Task: estimate the PET-OMat-S (machine-learned potential) result for GaGe (space group F-43m).
Answer: mean atomic volume 24.6 Å³/atom

Task: estimate the GGA-PBEsol result for Cl1 Ho1 O4 Sb2 (space group P4/mmm).
Answer: net spin moment 0.50 Bohr magnetons per atom

Q: What does GGA-PBEsol give for Pt2 Si4 Zr3 (space group C2/m)?
A: The mean atomic volume is 16.5 Å³/atom.

Task: estimate the SevenNet-l3i5 (machine-learned potential) result for Fe8Co4PbGe3 (space group P-43m).
Answer: B_0 123 GPa